{"compound": "bare noncrystalline HfO2", "system": "reaction RuCp2 → Ru(C5H5)* + C5H5* (RuCp2 = bis(cyclopentadienyl)ruthenium), 1.19 nm² supercell", "method": "optB88-vdW//r2SCAN+rVV10", "remark": "r2SCAN+rVV10 missed its lab check on barriers; an approximate top, which may be no true saddle; one patch of a glass that a learned potential made", "activation barrier from the adsorbed state [eV]": 1.67, "ETS relative to the separated reactants [eV]": 0.54}
{"compound": "bare W(110)", "system": "reaction C6H13S* → C6H13* + S* at a full inhibitor layer of hexanethiol (bound by HexSH → C6H13S* + ½ H2; 6.1 per nm²), 1.48 nm² cell", "method": "transition-state theory on r2SCAN+rVV10", "remark": "this method missed its lab check on layers' densities and losses; the loss may only thin the layer; the product can fall back, so it assumes a further step that takes 1 s; the products may lie far above their lowest places; the reference surface relaxed to a lower form; with estimated vibrations", "log10 of net reaction events per site per second at 150 °C, disregarding competing reactions": 1.9, "log10 of net reaction events per site per second at 250 °C, disregarding competing reactions": 1.5, "log10 of net reaction events per site per second at 350 °C, disregarding competing reactions": 1.2, "log10 of net reaction events per site per second at 450 °C, disregarding competing reactions": 0.9}
{"compound": "clean (100)-oriented TiN surface", "system": "reaction [C4H9S]* + AlHMe2 → Me* + [C4H9S]AlHMe (AlHMe2 = hydridodimethylaluminium) at a full inhibitor layer of butanethiol (bound by BuSH → C4H9S* + ½ H2; 5.6 per nm²), 1.78 nm² supercell", "method": "r2SCAN+rVV10", "remark": "other bonds change too; the reference layer relaxed to a lower form", "Bader net atomic charge of the reacting Ti at the saddle point [e]": 1.89, "Bader net atomic charge of the reacting S at the saddle point [e]": -0.68, "Bader net atomic charge of the reacting Al at the saddle point [e]": 2.35, "Bader net atomic charge of the reacting C at the saddle point [e]": -0.73}
{"compound": "clean Cu(111) surface", "system": "reaction HfCp(NMe2)3 → Hf(C5H5)(NMe2)2* + NMe2* (HfCp(NMe2)3 = (cyclopentadienyl)tris(dimethylamido)hafnium) at a full inhibitor layer of thiophene (bound by thiophene → C4H3S* + ½ H2; 4.7 per nm²), less one molecule per cell,, 1.48 nm² supercell", "method": "r2SCAN+rVV10", "remark": "a surface atom is drawn up, over an unknown barrier; an unconfirmed saddle; the inhibitors move aside, over an unknown barrier", "Hf–N distance of the forming or breaking bond in the activated complex [Å]": 3.16, "Hf–Cu distance of the forming or breaking bond in the activated complex [Å]": 2.94, "N–Cu distance of the forming or breaking bond in the activated complex [Å]": 2.76}